First-principles data

* bare Pt(111) surface, one impact of a neutral 14.3 eV Xe atom, incidence angle 45° from the surface normal, impact parameters 0.97 and 1.34 Å to two top-layer Pt atoms, slab at 0 K, at peak force on the projectile: RPBE on r²SCAN geometries (remark: not checked against measurements; one trajectory, not a mean) PE vs. resting slab + distant projectile 7.42 eV
* clean Si(100)-p(2×2) with buckled dimers, one impact of a neutral 5 eV Cl atom, incident perpendicular to a 0 K slab, targeted 0.1 Å from the uppermost Si atom, undeflected path passing 0.10 Å from a top Si atom and 1.82 Å from one 1.4 Å below the top, at the instant of peak force on the projectile: PBEsol on r²SCAN geometries (remark: not checked against measurements; one trajectory, not a mean) PE vs. resting slab + distant projectile 0.03 eV
* bare W(100) surface, one impact of a neutral 8 eV He atom, incident along the normal, on a line that passes 1.45 Å from W at the top and 1.70 Å from W at the top, slab at 0 K, at the moment of the greatest force on the projectile: RPBE on r²SCAN geometries (remark: not checked against measurements; one trajectory, not a mean) PE vs. resting slab + distant projectile 6.70 eV
* fluorinated m-HfO2(-111) (18.3 F/nm²), one impact of a neutral 50 eV Ar atom, incident along the normal, aimed at a point 0.1 Å from the middle of the widest gap between the top atoms, on a line that passes 1.73 Å from F 1.0 Å above the top and 1.85 Å from F 0.3 Å above the top, slab at 0 K, at the moment of the greatest force on the projectile: RPBE on r²SCAN geometries (remark: not checked against measurements; one trajectory, not a mean) PE vs. resting slab + distant projectile 37.27 eV
* (0001) face of graphite, one impact of a neutral 5 eV Ar atom, incidence angle 45° from the surface normal, impact parameters 1.26 and 0.43 Å to two top-layer C atoms, slab at 0 K, at peak force on the projectile: r²SCAN+rVV10 on r²SCAN geometries (remark: not checked against measurements; one trajectory, not a mean) PE vs. resting slab + distant projectile 1.58 eV